Calculated properties

Calculations on the defect pair of aluminum and off-center chlorine, each replacing one ruthenium atom, in Ru (ruthenium metal) in P63/mmc (cell with 96 lattice sites, actual separation 3.08 Å, nominal site separation 2.65 Å, no bridging host atom, Cl 3-fold coordinated to Ru) with r2SCAN (remark: this method missed its lab check on indium's pairs in Cu and Ag; may include binding to the vacancy beside Cl; the interaction reaches far, so further shells and periodic images may matter) yield an E_b (positive if bound) of 0.226 eV.
With RPBE on rescaled r2SCAN geometries, we obtain for the substitutional Cu-P pair (both on Mo sites) in Mo (molybdenum) in Im-3m (2.64 Å pair in a 108-site cell, parent sites 2.73 Å apart, 3 host atoms common to both first shells) (remark: the same calculation in r2SCAN missed its lab check on indium's pairs in Cu and Ag; may not be converged with the k-mesh) an E_b (positive if bound) of -0.052 eV.
With RPBE on rescaled r2SCAN geometries, we obtain for the substitutional Co-Cl pair (both on Cu sites) in Cu (copper) in Fm-3m (2.37 Å pair in a 108-site cell, parent sites 2.53 Å apart, 4 host atoms common to both first shells) (remark: the same calculation in r2SCAN missed its lab check on indium's pairs in Cu and Ag) an E_b (positive if bound) of 0.035 eV.